DFT results

MgHfZr (space group P2_1/m, no. 11), 2:2 superlattice by DFT (PBEsol) → compression modulus 76 GPa
Mn3Fe3Co2 (space group P2_1/m, no. 11), 2:2 superlattice by PET-OMat-S (machine-learned potential) → compression modulus 169 GPa
ZrRu2SiGe (space group Pmmn, no. 59), 2:2 superlattice by DFT (PBEsol) → compression modulus 189 GPa
KNaCu2Te2 (space group P-3m1, no. 164) by DFT (PBEsol) → compression modulus 35 GPa
MgTaPt2 (space group P4/mmm, no. 123) by DFT (PBEsol) → compression modulus 179 GPa
Fe4MnCoPt4Ni2 (space group P4mm, no. 99), 1:1 superlattice by MACE-MPA-0 (machine-learned potential) → compression modulus 203 GPa
FeCoRuGe (space group F-43m, no. 216), 1:1 superlattice by DFT (r2SCAN) → compression modulus 223 GPa
Ba2Ga6SiGe (space group Amm2, no. 38), 1:1 superlattice by PET-MAD-S 1.6 (machine-learned potential) → compression modulus 51 GPa
LaRhPdBiAs (space group P4/nmm, no. 129) by MACE-MPA-0 (machine-learned potential) → compression modulus 89 GPa
Pd2S (space group P6_3/mmc, no. 194) by DFT (r2SCAN) → compression modulus 145 GPa
GeS2 (space group I-42d) by optB88-vdW (remark: doubtful: it relaxed to a cell whose proportions differ from the given one's by over 8%) → compression modulus 24 GPa [measured: GeS2 (amorphous): bulk modulus = 13.5 GPa]
C15 TiCr2 by HISS → compression modulus 245 GPa [measured: TiCr2 (C14, P63/mmc): bulk modulus = 159 GPa]
Ti4Sn2CP (space group P-6m2, no. 187), 2:2 superlattice by PET-OMat-S (machine-learned potential) → compression modulus 120 GPa
IrGe (space group P6_3/mmc, no. 194) by PET-OMat-S (machine-learned potential) → compression modulus 183 GPa
3R-NbSe2 by r²SCAN+D3(BJ) → compression modulus 47 GPa [measured: NbSe2 (P63/mmc): bulk modulus = 41 GPa]
Fe2Co4ZnSi (space group P4/nmm, no. 129), 2:2 superlattice by DFT (r2SCAN) → compression modulus 208 GPa
TiCoGe (space group Pnma, no. 62) by PET-OMat-S (machine-learned potential) → compression modulus 156 GPa
Ag2SiTeSe2 (space group Cmc2_1, no. 36) by SevenNet-0+D3(BJ) (machine-learned potential) (remark: doubtful: it relaxed to a cell whose proportions differ from the given one's by over 8%) → compression modulus 40 GPa
MgCdZn2Se4 (space group Pmm2, no. 25) by PET-OMAD-S (machine-learned potential) → compression modulus 55 GPa
TaCo2Al (space group Fm-3m) by DFT (r2SCAN) → compression modulus 214 GPa
MgHgCd2Se4 (space group I-4, no. 82), 1:1 superlattice by PET-OMat-S+D3(BJ) (machine-learned potential) → compression modulus 49 GPa
Zr3SiC (space group Cmcm) by PET-OMat-S (machine-learned potential) → compression modulus 148 GPa
ordered Al0.5Ga0.5Te (space group P4/mmm, no. 123), 1:1 superlattice by SevenNet-0 (machine-learned potential) → compression modulus 44 GPa
ordered Ba0.5Sr0.5O (space group P-6m2, no. 187), 3:3 superlattice by PET-OMAD-S (machine-learned potential) → compression modulus 79 GPa
wurtzite CdTe (space group P63mc) by PET-OMat-S+D3(BJ) (machine-learned potential) → compression modulus 41 GPa [measured: CdTe (cubic ZnS type, F-43m): bulk modulus = 42 GPa (mean cation polyhedral modulus, equals crystal's by symmetry)]
Pb3SnO (space group Pm-3m) by DFT (PBEsol) → compression modulus 61 GPa
Mo2B3 (space group Cmcm) by MACE-MPA-0 (machine-learned potential) → compression modulus 332 GPa
ordered Zr0.5Ti0.5Ni2 (space group Cmmm, no. 65) by EAM (force field) (remark: doubtful: it relaxed to a cell whose proportions differ from the given one's by over 8%) → compression modulus 138 GPa
MoCoRhAl3 (space group P4/mmm, no. 123), 1:1 superlattice by SevenNet-l3i5 (machine-learned potential) (remark: doubtful: it relaxed to a cell whose proportions differ from the given one's by over 8%) → compression modulus 187 GPa
Hf2Zr2C2SeS (space group P3m1, no. 156), 2:2 superlattice by PET-OMAD-S (machine-learned potential) → compression modulus 160 GPa
HfNbS2Te2 (space group P3m1, no. 156) by rVV10 → compression modulus 35 GPa
Ca2HfTiSb4 (space group P2/m), 1 + 1 superlattice by PET-OMat-S (machine-learned potential) → compression modulus 54 GPa